Computed values

cubic Cd3ZnSe4 (P-43m); HSE06 with independent particles; HSE06 high-frequency dielectric constant in the independent-particle approximation 5.80; linear absorption coefficient at a wavelength of 193 nm from HSE06 hybrid-functional bands 129.30 per μm
monoclinic CuMgInTe3 (Cm), wavelength: 589; HSE06 with independent particles; HSE06 high-frequency dielectric constant in the independent-particle approximation 7.19
monoclinic Ag2CdSiTe3S (Cm); HSE06 with independent particles; HSE06 high-frequency dielectric constant in the independent-particle approximation 7.34; linear absorption coefficient at a wavelength of 248 nm from HSE06 hybrid-functional bands 88.67 per μm
antiperovskite Sr3SbN (Pm-3m); HSE06 with independent particles; HSE06 high-frequency dielectric constant in the independent-particle approximation 7.52; linear absorption coefficient at a wavelength of 193 nm from HSE06 hybrid-functional bands 104.53 per μm